Simulation summary

We ran harmonic transition-state theory on RPBE//rev-vdW-DF2 on the reaction Cu(hfac)2* → Cu(hfac)* + hfac* on Al-terminated θ-CuAl2(001) precovered with 15.9 Al per nm² (1.83 nm² cell, hfac: hexafluoroacetylacetonate) (remark: it may split as it lands; may be too fast, as any rise to the separated fragments isn't counted) and found that its log10 of the forward rate constant in s⁻¹ at 200 °C is 11.2, its log10 of the forward rate constant in s⁻¹ at 300 °C is 11.4 and its log10 of the forward rate constant in s⁻¹ at 400 °C is 11.5. When the etch step (*O)3Si(OH) + HF(g) + H2O(g) → (*O)2SiF(OH) + *OH + H2O(g) (HF breaking the Si-O back bond, with H2O as the proton's relay) on α-cristobalite SiO2(101) with 4.9 Q3 silanols per nm² (surface area of 1.63 nm² per cell) is calculated with rev-vdW-DF2//r2SCAN+rVV10 (remark: r2SCAN+rVV10 missed its lab check on barriers), the activation energy from the adsorbed state is 1.12 eV, the transition-state energy relative to the separated reactants is -0.16 eV and the transition-state energy relative to the adsorbed products is 0.22 eV. We ran B2GP-PLYP-D3(BJ)//ωB97X-D3(BJ) on gaseous AgCl(PH3) (name: chloro(phosphine)silver) (remark: not checked against measurements) and found that its IE_v is 9.39 eV, its adiabatic ionisation energy is 9.30 eV, its VEA is 0.18 eV, its AEA is 0.29 eV and its anion VDE is 1.00 eV. We ran CCSD(T)//ωB97X-D3(BJ) on the gas-phase dissociative ionization e⁻ + TaI4 → TaI3⁺ + I + 2 e⁻ (remark: not checked against measurements; includes a large, rough spin-orbit shift) and found that its thermodynamic threshold (T = 0 K) is 9.96 eV. When the dissociation of adsorbed CHCNCH into adsorbed CHNCC and H on the Al/Co-terminated CoAl(110) surface is calculated with optB88-vdW//rev-vdW-DF2 (remark: the same calculation in rev-vdW-DF2 missed its lab check), the activation barrier relative to the adsorbed reactant is 1.13 eV. We ran PBE0-D3(BJ)//ωB97X-D3(BJ) on electron-impact dissociative attachment of XeF2 gas forming XeF and F⁻ (remark: not checked against measurements) and found that its thermodynamic threshold (T = 0 K) is -1.03 eV. We ran harmonic transition-state theory on optB88-vdW//rev-vdW-DF2 on the reaction Ru(PhEt)(chd)* → Ru(cyclo[CH2CHCHCHCHCH])(PhEt)* + H* on Ru(10-15) (PhEt: ethylbenzene, chd: 1,3-cyclohexadiene) (remark: the same calculation in rev-vdW-DF2 missed its lab check on barriers; a bond is so stretched that an adsorbate may be little more than its pieces) and found that its log10 of the forward rate constant in s⁻¹ at 200 °C is 10.8, its log10 of the forward rate constant in s⁻¹ at 300 °C is 11.2 and its log10 of the forward rate constant in s⁻¹ at 400 °C is 11.5. We ran LAK on r2SCAN geometries on an O atom (bonded to 3 Ga at 1.86 to 1.92 Å) in Ga2O3 in the amorphous state (defect-free quenched configuration #1) (remark: such values missed their lab check; a learned potential made the glass) and found that its C_Q (e²qQ/h) of ¹⁷O is 4.55 MHz. We ran rev-vdW-DF2 on Ir(acac)3 adsorbed on Al-precovered Ir(111) (11.2 Al/nm²) (1.61 nm² cell, acac: acetylacetonate) (remark: the search may have missed a lower arrangement of the layer) and found that its longest C-C bond length in the adsorbate is 1.51 angstrom, its longest intra-adsorbate Ir-O bond length is 2.02 angstrom and its longest intra-adsorbate C-O bond length is 1.29 angstrom. We ran LAK on r2SCAN geometries on an In atom (neighbours O at 2.07, 2.11, 2.12, 2.18 and 2.24 Å; H at 2.43 Å; nearest metal Zn at 3.05 Å; 2.43 Å from the defect) at interstitial H (charge 0; as H on metal; nearest metals Zn at 1.8 Å, In at 2.4 Å, Zn at 2.5 Å, In at 2.9 Å and Ga at 3.2 Å) in low-density non-crystalline InGaZnO4 (mass density 5.53 g/cm³) (remark: a learned potential made the glass; this form is never the stable one in HSE06) and found that its local s spin magnetization inside the PAW sphere is -0.004 electrons, its n_p↑ − n_p↓ within the atomic PAW sphere is -0.004 electrons and its spin-up minus spin-down d occupation in the atom's PAW sphere is 0.002 electrons. When gaseous ZnEt2(NH3) (name: amminediethylzinc) is calculated with ωB97M-V without VV10//ωB97X-D3(BJ), the electric dipole moment is 3.44 D. When a polycrystalline CsCl-prototype RuAl wire with a 1-nm nonconductive liner (trench twice as deep as wide, 295 K, diffuse walls, grain length three times the conductor's width) is calculated with LAK + a Boltzmann-Landauer line model (remark: not checked against measurements; some of the line model's inputs missed their lab checks; the grain boundaries' resistance may not be converged; a grain boundary is taken without spin, though a magnetic state lies lower; another form of a grain boundary would change it), the interconnect line resistance per unit length, trench width 12 nm is 754 Ω/μm. We ran r2SCAN+rVV10 on the reaction Mo(C6H6)2 → Mo(C6H6)* + C6H6 at a full inhibitor layer of bis(dimethylamino)dimethylsilane (bound by SiMe2(NMe2)2 + H* → SiC4H12N* + C2H7N; 1.8 per nm²), less one molecule per cell, on a-Al2O3 slab with 7.2 surface OH per nm² (A = 1.11 nm² per cell) (remark: not checked against measurements; a structure isn't fully relaxed; one patch of a glass that a learned potential made; the slab has a lower form) and found that its reaction energy including product desorption, relative to the separated reactants is 1.69 eV. When CH2C(N)CH2O* → CH2C(CH2)N* + O* on Cu(111) is calculated with rev-vdW-DF2 (remark: not checked against measurements), the ΔE_rxn (species adsorbed separately) is 0.50 eV. We ran ωB97M(2)//PBE0-D3(BJ) on the gas-phase reaction Cr(CO)5(PMe3) → Cr(CO)5 + PMe3 (remark: this method missed its lab check) and found that its BDE at 298 K is 228.9 kJ mol⁻¹. When the reaction N-H* + RuCp2 → N-Ru(C5H5)* + CpH (RuCp2 = bis(cyclopentadienyl)ruthenium) at a full inhibitor layer of butanal (bound by butanal → C4H8O*; 0.9 per nm²) on a-Si3N4 with 4.3 NH2/nm² and 4.3 NH/nm² (A = 1.16 nm² per cell) is calculated with r2SCAN+rVV10 (remark: one patch of a glass that a learned potential made; the slab has a lower form), the interatomic distance between the reacting hydrogen and carbon atoms at the transition state is 1.28 angstrom, the interatomic distance between the reacting ruthenium and nitrogen atoms at the transition state is 2.15 angstrom, the interatomic distance between the reacting nitrogen and hydrogen atoms at the transition state is 1.42 angstrom, the r_TS(Ru–C), shortest of 5 reacting contacts is 2.16 angstrom and the longest of the 5 reacting Ru–C distances at the transition state is 2.96 angstrom. We ran rev-vdW-DF2 on Mo(CH2CHCHCH2)(CH2CHCHCH)* → Mo(CH2CHCHCH2)* + CH2CHCHCH* on Mo(110) and found that its TS Mo···C distance (bond cleavage) is 3.31 angstrom, its modulus of the imaginary harmonic frequency of the transition structure on a rigid slab is 71 1/cm, its net atomic Bader charges summed over the adsorbate in the transition state is -2.54 e and its ZPE correction to the forward barrier is -0.05 eV. We ran r2SCAN on r2SCAN+rVV10 geometries on one N2 molecule in Si4O5N2 in the amorphous state (min.-energy site, 1 cell, d(center–nearest atom) = 2.75 Å in pristine glass, min. contact d(N···O) = 2.72 Å) (remark: not checked against measurements; a learned potential made the glass) and found that its dissolution energy (referenced to the free gas, negative if favorable) is 0.19 eV. When the rock-salt phase of MgO ((111) epi layer, fully strained to NbN, sp. gr. R-3m) is calculated with DFT (PBEsol) (remark: not checked against measurements), the theoretical bandgap energy is 3.76 eV. We ran LAK on r2SCAN geometries on an O atom (bonded to 2 In and 1 Ga; 2.22 Å from the defect) at interstitial H (charge -1; as a hydroxyl; nearest metals In at 2.4 Å, In at 2.5 Å, In at 2.6 Å, Ga at 2.8 Å and In at 3.1 Å) in In-Ga-O in the amorphous phase (In:Ga at. ratio 2:1) (remark: such values missed their lab check; a learned potential made the glass; the structure isn't a minimum in HSE06; it may ionize in a larger cell; metals trap two of the electrons, and in HSE06 such forms are almost never as stable as charge +1) and found that its C_Q (e²qQ/h) of ¹⁷O is 4.29 MHz. We ran r2SCAN with semicore states on an O atom (bonded to 2 In and 1 Ga at 1.85 to 2.14 Å) in In-Ga-O in the amorphous phase (In:Ga at. ratio 1:2) (defect-free quenched configuration #1) (remark: such values missed their lab check; a learned potential made the glass) and found that its C_Q (e²qQ/h) of ¹⁷O is 4.20 MHz. We ran DFT-LDA on a (001) superlattice of perovskite SrTiO3 and BaTiO3 (3 and 1 cation planes in turn, stress-free, space group Pc, pseudocubic axes a ≤ b, single domain at 0 K and fixed strain) (remark: the same calculation in r2SCAN+rVV10 missed its lab check; a very soft mode makes the permittivity uncertain normal to the layers; functionals disagree over twofold along one direction; the cell is polar, so this may be a frozen ferroelectric's response; its symmetry isn't settled; omits the quantum motion that keeps real SrTiO3 non-polar) and found that its average static dielectric constant is 432, its static k value (out of plane) is 620, its static κ along the a axis is 339, its static relative permittivity along the b axis is 339 and its static relative permittivity along the c axis is 620. When Al_N in cubic TiN (Fm-3m, cubic) is calculated with DFT (r2SCAN) (remark: not checked against measurements), the solution energy of Al relative to bulk Al and N2 is 9.29 eV. When the isolated neutral Cu–Br diatomic system (lowest electronic state found, head-on collision, vs. center-of-mass energy) is calculated with scalar-relativistic LDA (remark: not checked against measurements), the turning-point distance for a collision energy of 1000 eV is 0.580 angstrom and the turning-point distance for a collision energy of 3000 eV is 0.4037 angstrom. When N on Te's site next to interstitial H in ZnTe (F-43m) (charge 0, C3v symmetry, local vibrational mode: the highest of 5, mainly a stretch of N-H) is calculated with DFT (r2SCAN), the v = 0 → 1 transition wavenumber in this mode's one-dimensional anharmonic potential is 3198 1/cm, the first overtone ν_02 (anharmonic) is 6241 1/cm, the anharmonic v = 0 → 1 transition wavenumber on deuteration (H → D) is 2365 1/cm, the hydrogen-to-deuterium ratio of anharmonic vibrational wavenumbers is 1.352 and the relative anharmonic shift from the harmonic wavenumber is -4.4 %. When a vacancy on the O sublattice at the 180° ferroelectric domain wall on (010) in polar orthorhombic (Pca2₁) HfO2 (with the tetragonal pattern reversed and the polar layers in register, which is locally Pbca, at +1% biaxial strain across the polar axis, charge 0, defect at (0.25, 0.75, 0.25) of the non-polar parent's cell, 3-fold O site, one defect per 53 Å² of wall, wall moving with oxygen crossing the cation plane) is calculated with HSE06 on r2SCAN+rVV10 geometries (remark: not checked against measurements), the barrier to the wall stepping through the defect in the more favourable direction is 0.894 eV, the domain-wall step barrier through the defect, harder direction is 0.934 eV, the overall energy barrier for the domain wall to pass the defect, easier direction is 1.003 eV, the highest overall energy barrier for domain-wall motion past the defect in the harder direction is 1.012 eV and the domain-wall motion barrier without the defect, for the same wall area is 0.973 eV. When ZnO (P63mc) with H on 2.78% of the O sites (1.2×10²¹ cm⁻³) (periodic array of neutral dopants, at the undoped r2SCAN lattice, site symmetry 3m) is calculated with DFT (r2SCAN) (remark: the same calculation in HSE06 missed its lab check; another form is close in energy, and other methods may prefer it), the change in optical m* on switching on spin-orbit coupling for the pristine host in the rigid-band approximation (RBA) at the same n-type carrier density is 0.0 %. We ran PBE0-D3(BJ)//ωB97X-D3(BJ) on the ionizing collision of an electron with a free SnHI3 molecule producing SnHI2 + I⁺ + 2e (remark: not checked against measurements) and found that its thermodynamic threshold (T = 0 K) is 12.84 eV. We ran HISS + one-dimensional multiphonon theory with HSE06 coupling on P_O in rock-salt MgO (μ_tot(q = +2) = 1 μB, μ_tot(q = +1) = 2 μB) (remark: one charge is never the lowest (negative U); a lower electronic state was found; one vibration describes it poorly; such values missed their lab check badly, and real capture can be far faster) and found that its direct multiphonon hole capture cross-section at 300 K, charge state +1 is 1.6e-17 cm². We ran harmonic transition-state theory on RPBE//rev-vdW-DF2 on the reaction MoO(HCl)(NH)* → MoO(NH)* + HCl* on Mo/N-terminated β-Mo2N(001) (remark: the barrier may be far too high, as the path may not begin at the reactant's lowest pose; only an estimate, as no saddle converged) and found that its log10 of the forward rate constant in s⁻¹ at 200 °C is 2.6, its log10 of the forward rate constant in s⁻¹ at 300 °C is 4.3, its log10 of the forward rate constant in s⁻¹ at 400 °C is 5.5 and its log₁₀(k_−1/s⁻¹), reverse step, per site with θ = 1 for each reacting adsorbate, T = 300 °C is 4.3. We ran CCSD(T)//ωB97X-D3(BJ) on GeI2⁻ formation by electron attachment to gas-phase GeFI2 with loss of a neutral fluorine atom (remark: not checked against measurements) and found that its thermodynamic threshold (T = 0 K) is 1.55 eV. When Br_C in 3C-SiC (F-43m, cubic) (1E20 defects/cc, defect charge +3, free-carrier scattering off) is calculated with PBEsol (partly with r2SCAN force constants) + T-matrix and Boltzmann transport (remark: the same calculation in r2SCAN missed its lab check on dopants that give free carriers; the defect's scattering is probably a little low; may not be converged in the phonon mesh; from a small supercell, whose images affect the defect strongly), the κ_L reduction at 300 K is 62 % and the 1/κ_defective − 1/κ_pristine at 300 K is 3.4 m K/kW.